First-principles data

At the PBEsol level, HgS3SeZn3 in R3m shows an electron effective mass of 0.11 m_e.
According to PBEsol, NaCuAl2O4 in R-3m (1 + 1 superlattice) has an electron effective mass of 0.50 m_e.
According to PBEsol, B3N2P in C222 has an electron effective mass of 0.35 m_e.
According to LDA, Al6As3GaP4 in R3m has an electron effective mass of 0.32 m_e.
At the LDA level, Cd3S4SeZn2 in Cm shows an electron effective mass of 0.12 m_e.
At the mTASK level, AuGaSe2 in P42/m shows an electron effective mass of 0.89 m_e.
According to r²SCAN, francium bismuth chloride (FrBiCl6) in R-3 (remark: doubtful) has an electron effective mass of 1.21 m_e.
According to PBEsol+D3(BJ), Al2AsInP2 in Imm2 has an electron effective mass of 0.32 m_e.
At the r²SCAN level, Rb2KI3 in P-3m1 shows an electron effective mass of 0.34 m_e.
According to BEEF-vdW, ordered Na0.5Li0.5O in P-6m2 has an electron effective mass of 0.68 m_e.
According to r2SCAN+D3(BJ), LiAgGa2Te4 in I-4 has an electron effective mass of 0.16 m_e.
According to TASK, Cd2SSe4Zn3 in R3m has an electron effective mass of 0.17 m_e.
According to r²SCAN, HgNa2SSe3Sn in Cm has an electron effective mass of 0.19 m_e.
At the r²SCAN level, Li2CaOTe in P4/mmm shows an electron effective mass of 0.33 m_e.
At the r²SCAN level, Al5As3Se3 in Pmm2 (remark: doubtful) shows an electron effective mass of 0.34 m_e.
According to r²SCAN, InBAl2Sb4 in I-4 (remark: doubtful) has an electron effective mass of 0.20 m_e.
According to TASK, CdLi2Se3SnTe in Cm (remark: doubtful) has an electron effective mass of 0.27 m_e.
At the TM level, CsHSe in I4mm shows an electron effective mass of 0.41 m_e.
According to r²SCAN, KBO2 in I-42d has an electron effective mass of 0.49 m_e.
At the r²SCAN level, beryllium cadmium sulfide (BeCd4S5) in I-4m2 shows an electron effective mass of 0.20 m_e.
According to r2SCAN+SOC, magnesium mercury beryllium telluride (MgHg2BeTe4) in P-4m2 has an electron effective mass of 0.09 m_e.
At the r²SCAN level, Ca2LiNS in P4/mmm shows an electron effective mass of 0.41 m_e.
At the r²SCAN level, barium gallium niobium oxide (Ba2GaNbO6) in Fm-3m (remark: doubtful) shows an electron effective mass of 1.73 m_e.
According to r²SCAN, magnesium zinc scandium oxide (MgZn2Sc2O6) in R3m has an electron effective mass of 0.78 m_e.
At the r²SCAN level, CsRbLi2Mg2O4 in Cm shows an electron effective mass of 0.43 m_e.
According to r²SCAN, cadmium mercury zinc telluride (Cd2HgZnTe4) in R3m has an electron effective mass of 0.06 m_e.
According to r2SCAN+SOC, Cd4S2SeTe in Amm2 has an electron effective mass of 0.11 m_e.
At the r²SCAN level, cesium rubidium magnesium antimonide (CsRbMg2Sb2) in P4mm shows an electron effective mass of 0.30 m_e.
At the PBEsol+U level, GeMg2N4Si in I-4 shows an electron effective mass of 0.36 m_e.
According to PBEsol, cesium potassium silver telluride (CsKAg2Te2) in P-3m1 has an electron effective mass of 0.07 m_e.
At the HLE17 level, indium gallium aluminum antimonide (InGaAl2Sb4) in Amm2 (remark: doubtful: the gap is so narrow that the bands may be inverted) shows an electron effective mass of 0.03 m_e.
At the PBEsol level, Al5As3PSb in R3m shows an electron effective mass of 0.33 m_e.